Computed values

According to mBEEF, Nb-site In (InNb) in delta′-niobium mononitride (1 out of 18) (remark: doubtful: it includes the strain energy of another functional's geometry) has an energy of substitution of 4.9 eV.

At the DFT-PBEsol level, C substituting for B in tetragonal Fe2B (I4/mcm) (1 in 8) shows an energy of substitution of 1.7 eV.

At the DFT-r2SCAN level, S-site Te (TeS) in tetragonal ordered LaSe0.5S0.5 (P4/mmm) (1 out of 8) shows an energy of substitution of 1.3 eV.

At the SevenNet-l3i5 (machine-learned potential) level, Sc-site Zr (ZrSc) (site 2 of 2) in trigonal ScInGaN3 (P3m1) (1 out of 6) shows an energy of substitution of 0.1 eV.

According to BLYP+D3(BJ), Ge substituting for As (next to 1 Cs, 3 K and 7 Rb) in CsRb3K2As2 (P3m1) (1 in 8) (remark: doubtful: it includes the strain energy of another functional's geometry) has an energy of substitution of 2.0 eV.

According to r2SCAN+SOC, Se-site P (PSe) (site 2 of 4) in monoclinic Ta7Se12 (C2/m) (1 out of 24) (remark: doubtful: it includes the strain energy of another functional's geometry) has an energy of substitution of 0.4 eV.

According to DFT-r2SCAN, Rh-site Al (AlRh) in tetragonal Mn3RhN (P-4m2) (1 out of 8) has an energy of substitution of 0.6 eV.

At the DFT-HSE06 level, Rh-site Cu (Cu(Rh)) in cubic V7Rh (Im-3m) (1 out of 4) (remark: doubtful: it includes the strain energy of another functional's geometry) shows an energy of substitution of 2.6 eV.

At the r2SCAN+D3(BJ)-ATM level, Ir-site Zn (ZnIr) in D019 WIr3 (1 out of 18) shows an energy of substitution of 0.9 eV.

At the DFT-r2SCAN level, In substituting for Si (site 1 of 6) in Si3C2Ge (P1) (1 in 12) (remark: doubtful: two programs disagree under PBEsol) shows an energy of substitution of 1.9 eV.

According to r2SCAN+rVV10, Mo substituting for Si (site 3 of 3) in 6H-SiC (P63mc) (1 in 24) has an energy of substitution of 4.1 eV.

According to DFT-HSE06, Zr substituting for Hg in beta-HgS (F-43m) (1 in 16) (remark: doubtful: it includes the strain energy of another functional's geometry) has an energy of substitution of -1.9 eV.

According to DFT-HSE06, Nb substituting for Ta in Ta2Ru5As (Pbam) (1 in 8) has an energy of substitution of 0.2 eV.

At the PET-OMat-S (machine-learned potential) level, Al-site Au (AuAl) in tetragonal manganese aluminum (P4/mmm) (1 out of 16) shows an energy of substitution of 0.8 eV.

According to PET-OMat-S (machine-learned potential), Al substituting for Ga in CaScGa (P4/nmm) (1 in 8) has an energy of substitution of 0.7 eV.

According to DFT-r2SCAN, Ru substituting for Zn in stannite Cu2ZnSiTe4 (I-42m) (1 in 5) (remark: doubtful) has an energy of substitution of 2.2 eV.

At the DFT-HSE06 level, Si-site Cu (CuSi) in hexagonal Sc5Si3 (P6_3/mcm) (1 out of 12) (remark: doubtful: it includes the strain energy of another functional's geometry) shows an energy of substitution of 2.2 eV.

According to DFT-PBEsol, Ta-site Nb (NbTa) in orthorhombic tantalum dioxide fluoride (Imma) (1 out of 8) has an energy of substitution of 0.6 eV.

At the optPBE-vdW level, C-site N (NC) (site 1 of 2) in monoclinic Nb2TiC3 (C2/m) (1 out of 18) (remark: doubtful: it includes the strain energy of another functional's geometry) shows an energy of substitution of -1.4 eV.

At the DFT-HSE06 level, Al-site Si (SiAl) (site 2 of 2) in trigonal ordered Ga0.5Al0.5As0.75Sb0.25 (P3m1) (1 out of 8) shows an energy of substitution of 2.1 eV.

According to BEEF-vdW, Bi substituting for Sn (9-fold site) in La10Sn4O3 (I4/mmm) (1 in 8) (remark: doubtful: it includes the strain energy of another functional's geometry) has an energy of substitution of -0.2 eV.

At the DFT-HSE06 level, F-site S (S(F)) (site 4 of 5) in monoclinic NaZr2VF11 (C2/m) (1 out of 22) (remark: doubtful: it includes the strain energy of another functional's geometry) shows an energy of substitution of 5.2 eV.

At the MACE-MPA-0 (machine-learned potential) level, V substituting for Sn in Ag2HgSnSe4 (Pmn21) (1 in 4) shows an energy of substitution of -0.5 eV.

At the DFT (LDA) level, Ga-site Sn (SnGa) in hexagonal GaAl5 (P-6m2) (1 out of 4) (remark: doubtful: it includes the strain energy of another functional's geometry) shows an energy of substitution of 0.6 eV.